Al₅SiS₄ (I4/m), at a pressure of 8 GPa by PBEsol -> relative volume change -7.852 %
Al8As3Sb5 (R3m), at 4 GPa by HSE06 -> relative volume change -5.559 %